Computed values

Crystal, Case, Functional, Remark, Result
uncoated RuAl(110) substrate, "ordered monolayer of the alcohol C18H38O (R-OH → RO* + ½ H2, R = octadecyl)", rev-vdW-DF2, this kind of calculation missed its lab check; r2SCAN+rVV10's magnetism here may be an artefact, "grafting density giving the lowest per-molecule energy (of 3.19, 3.99 and 5.32) 3.99 molecules/nm²"
bare Pt(111), "ordered monolayer of the alkyne C20H38 (R-C≡CH → RCC* + ½ H2, R = octadecyl)", rev-vdW-DF2, "this kind of calculation missed its lab check; at one density or more, includes a rearrangement of the surface", "grafting density giving the lowest per-molecule energy (of 3.75, 4.28 and 5) 3.75 molecules/nm²"